DFT results

Ga on As's site near the interface of Al2O3 on In0.5Ga0.5As(110), 3.1 Å into the In0.5Ga0.5As from interface 1, the upper (110) face of In0.5Ga0.5As against Al2O3, at a site bonded to 2 Ga + 2 In | HSE06 (remark: one site in one model; a metastable level; this method missed its lab check; includes rebonding) | ET,vert(+2→+1) − EV(In0.5Ga0.5As): 0.70 eV | reorganization energy in the final charge state, q = +2 → +1: 0.63 eV | mass-weighted atomic displacement on charge capture or emission, ΔQ (+2/+1): 14.0 amu^½ Å
cubic SrTiO3 (Pm-3m) with Nb on 3.7% of the Ti sites (6.2×10²⁰ cm⁻³), periodic array of neutral dopants, at the undoped r2SCAN lattice, no spin-orbit coupling | r2SCAN (remark: the same calculation in HSE06 missed its lab check; forms that distort the whole host were lower) | optical mass for the same number of electrons added to the frozen bands of the undoped host: 0.714 m_0 | unscreened plasma energy of the undoped host in the rigid-band approximation at the same electron concentration: 1.10 eV
h-BN-like ZnO with 25% Ca substitution on the cation sublattice, layers constrained to be planar, on a wurtzite-phase (0001) template at -3% epitaxial strain, single quasirandom Zn36Ca12O48 supercell | HSE06 on r2SCAN+rVV10 geometries (remark: not checked against measurements) | valence band maximum relative to that of the wurtzite film, aligned at the anions: 0.19 eV | ΔEc (conduction-band edge minus that of the wurtzite film, anion-referenced): -0.01 eV
extra Ti atom in organosilicate low-k glass (SiCOH) with one methyl group bonded to each Si, average of the lowest-energy sites of the cells | PBEsol on r2SCAN geometries (remark: not checked against measurements; the glass is a bond-switching model; this method may prefer other sites) | charge-state transition level (1+/0) referenced to the VBM: 2.73 eV
α-quartz SiO2(0001) with 9.7 geminal silanols per nm², C atom (bonded to 2 H, and to O and Si of the surface) of intact adsorbed CH2, coverage 0.70 per nm² | r2SCAN+rVV10 (remark: at best metastable, as a reacted form is lower) | d_C-H: 1.09 Å | d(C–O_surf): 1.58 Å | d(C–Si_surf): 2.06 Å | height relative to the topmost heavy atom of the surface before adsorption: -0.2 Å
OH/4H-SiC(0001) (1 ML, Si on-top sites), band of the bend of OH bonded to Si (7 modes per cell) at the reacting site before the step O-H* + Hf(NMe2)4 → O-Hf(NMe2)3* + HNMe2, cell covering 1.0 square nanometres | r2SCAN+rVV10 (remark: not checked against measurements; an idealized termination) | IR intensity per cell with the field normal to the surface: 230 km/mol
N(CH3)2* → CH3NCH2* + H*, Al/Cu-terminated θ-CuAl2(101) | optB88-vdW//rev-vdW-DF2 (remark: not checked against measurements) | reaction energy at infinite separation of the adsorbed species: 0.47 eV
gallium(III) antimonide, magnesium interstitial (Mg_{i}), +2 charge state, excluding phonon scattering by free carriers | r2SCAN + T-matrix and Boltzmann transport (remark: this method missed its lab check on dopants that give free carriers; the defect's scattering is probably a little low) | defect density required to reduce the lattice thermal conductivity by 10% at 300 K: 3.7e+19 per cm³ | defect density required to reduce the lattice thermal conductivity by 50% at 300 K: 6.5e+20 per cm³
adlayer of NH on aluminum-terminated ZrAl3(110) with the D0₂₃ structure, 1.47 nm² of surface per periodic cell | r2SCAN+rVV10//rev-vdW-DF2 (remark: not checked against measurements; the surface itself rearranges) | integral formation energy per adsorbate at 12.2 nm⁻², NH3(g)/H2(g) references: -0.90 eV | integral formation energy per adsorbate at 14.3 nm⁻², NH3(g)/H2(g) references: -0.79 eV
bare Cu2O(111), surface Cu atom (bonded to O, and to F of the adsorbate; 0.7 Å below the adsorbate-free surface's top heavy atom) beside reacted HF (split into F (on Cu) and H (on O)), coverage 0.81 per nm² | PBEsol ΔSCF on r2SCAN+rVV10 geometries (remark: its lab check passed, but had no case like this; another termination may be more stable; the surface is metastable, as it has a lower form; includes a rearrangement of the slab; its calibration, in a metal, may not carry over; other products may be lower; less sure for a transition metal in a compound) | binding energy Eb of the copper 2p3/2 level with respect to the vacuum level of the surface without adsorbates (calibrated to one measured line): 937.37 eV
a single Ag adatom on W(110) under 3% of biaxial compression | PBEsol (remark: not checked against measurements) | ΔE_hop, easy direction: 0.207 eV
antiparallel AbC AccA stacking of a GaSe-prototype AlSe layer on a PtSe2 layer, atomic planes listed from the bottom, A/B/C for anions, layers strained to share one in-plane unit cell | optB86b-vdW (remark: not checked against measurements) | ΔV (top vacuum − bottom vacuum): 260.1 mV | rigid-layer shear (C) mode frequency: 16.0 cm-1 | rigid-layer breathing mode frequency: 26.8 cm-1
monoclinic gallia, nitrogen–vacancy complex (N_{O}–V_{Ga}), 4 O around the Ga site (mean 1.84 Å) and 3 Ga around the O site (mean 1.87 Å), M = 0 μ_B for charge +2, 1 μ_B for charge +1 | HSE06 (remark: one charge is never the lowest (negative U); the same atoms are lower as another defect; it has rearranged away from the named sites; the host also self-traps holes; such values missed their lab check) | emission FWHM at 0 K for hole capture in charge state +1: 0.62 eV
2H-MoTe2 (space group P63/mmc) doped with 1.6×10²¹ cm⁻³ bromine occupying 6.25% of the tellurium sites, layered bulk, q = 0 dopants in a periodic supercell, cell fixed at the host r2SCAN+rVV10 lattice, dopant site m, spin-orbit coupling not included | TASK on r2SCAN+rVV10 geometries (remark: not checked against measurements; another form is close in energy, and other methods may prefer it) | calculated majority-spin in-gap impurity band centroid above the valence band edge: 0.59 eV | calculated energy of the in-gap impurity band bottom in the majority-spin channel with respect to the valence band edge: 0.34 eV | calculated in-gap IB maximum, E_max − Ev (majority spin): 0.78 eV | occupancy of the majority-spin in-gap impurity band: 100 % | weight of the majority-spin in-gap impurity states on the Br site: 4 % | proportion of the impurity-induced majority-spin gap states on the bromine atom's nearest neighbours: 73 %
Ag interstitial in a-SiBCN with 8% H, average of the lowest-energy sites of the cells | r2SCAN (remark: not checked against measurements; the glass is a bond-switching model; the guest binds to a flaw of the glass in some cells; a charge between them is left out, as it didn't stay on the guest) | charge-state transition level (1+/1-) referenced to the VBM: 1.05 eV
InGaZnO4 (P2/m), Li on Zn's site next to interstitial F, with its cations ordered, net spin 2 μB at charge 0 and 1 μB at charge -1 | DD-r2SCAN (remark: the same atoms are lower as another defect) | charge-state transition level (0/1-) referenced to the VBM: 1.55 eV | charge-state transition level (0/1-) under the CBM: 2.54 eV
single V atom adsorbed on monolayer 1T-SnS2 | r2SCAN+rVV10 (remark: may depend on the cell and k-mesh) | nearest S neighbor distance in the transition-state geometry of the most favorable hop: 2.33 Å | perpendicular height at the transition state for the most favourable hop, referenced to the clean surface's highest atom: 1.14 Å | Bader charge at the saddle point for the most favorable hop: 1.25 e | absolute Hirshfeld spin moment of the adatom at the saddle point of the easiest hop: 2.73 μB
a-HfO2 on monolayer MoS2, O dangling bond (backed by three Hf) (charge -1; 2.0 Å into the amorphous HfO2 from the interface; nearest its centre are O at 0.0 Å, Hf at 2.2 Å and Hf at 2.2 Å) in a stack | PBEsol on HSE06+D3(BJ) geometries (remark: atoms' shifts narrowly missed their lab check; one small model of the interface) | defect-induced S 2p core-level binding-energy shift without final-state effects, for an individual atom 3.8 Å from the defect centre: -0.20 eV
(-111)-oriented monoclinic HfO2 after surface hydroxylation (2.3 × 10¹⁴ terminal and 2.3 × 10¹⁴ bridging OH groups/cm²), O atom (in C10H14IrO4; bonded to C and Ir, and to Hf of the surface) of the adsorbed product of the step O-H* + Ir(acac)3 → O-Ir(acac)2* + Hacac, surface coverage 0.76 nm⁻² | r2SCAN ΔSCF on r2SCAN+rVV10 geometries (remark: its lab check passed, but had no case like this; the product may have lower forms) | binding energy Eb of the oxygen 1s level with respect to the vacuum level of the surface without adsorbates (calibrated to one measured line): 537.71 eV | EB(O 1s) − EB(substrate O 1s): 2.51 eV | O 1s BE shift from the substrate line (initial-state part only): 2.11 eV | core-hole screening contribution to the O 1s BE shift relative to the substrate signal: 0.40 eV
Ru(0001), with a quarter layer of O in hcp hollows (2×2), surface O atom (bonded to 2 Ru, and to Si of the adsorbate; 0.6 Å above the adsorbate-free surface's top heavy atom) beside reacted SiMeCl3 (split into CH3ClSi (on O and Ru) and 2 × Cl (on Ru)), coverage 0.99 per nm² | RPBE ΔSCF on r2SCAN+rVV10 geometries (remark: its lab check passed, but had no case like this; other products may be lower) | EB(O 1s) (EF = 0, calibrated to one experimental line): 529.96 eV
the gas-phase ligand exchange PtH3F3 + AlH3 → PtH4F2 + AlH2F | ωB97M-V//ωB97X-D3(BJ) (remark: not checked against measurements; a species has a lower, rearranged form; strong spin-orbit coupling is left out; a species is a high-lying triplet, not what would really form) | enthalpy of reaction at 298 K: -289.2 kJ/mol | reaction Gibbs energy ΔrG at 100 °C and 1 bar: -295.8 kJ/mol | reaction Gibbs energy ΔrG at 200 °C and 1 bar: -297.6 kJ/mol | reaction Gibbs energy ΔrG at 300 °C and 1 bar: -299.4 kJ/mol | reaction Gibbs energy ΔrG at 400 °C and 1 bar: -301.2 kJ/mol
zinc-blende SiGe (F-43m), Fe on Si's site, an ordered alloy, charge -1, spin 5/2, about Td symmetry, nucleus: Si with 4 Ge at 2.39 to 2.40 Å, 3.93 Å from the atom with the most spin, mean of 12 alike | DD-PBE0 on HSE06 geometries (remark: the ground state is unsure; the isotropic part lacks core polarization) | ²⁹Si Fermi contact term: -4.73 MHz | axial component b of the ²⁹Si hyperfine tensor (A∥ = a + 2b): -0.81 MHz
elemental silicon, platinum–sodium complex (Pt_{Si}–Na_{i}), charge 0, spin 1/2, about C1 symmetry, nucleus: Si with 1 Pt at 2.32 Å and 3 Si at 2.33 to 2.38 Å, 2.32 Å from the atom with the most spin | HSE06 (remark: the ground state is unsure; the isotropic part lacks core polarization) | ²⁹Si Fermi contact term: -56.0 MHz | axial component b of the ²⁹Si hyperfine tensor (A∥ = a + 2b): -11.9 MHz
titanium(III) nitride (Fm-3m), ordered alloy with Mo substituting for 1 of 8 Ti atoms, neutral Ti7MoN8 cell of symmetry Fm-3m | PBEsol | average lattice parameter a referred to the host unit cell: 4.213 Å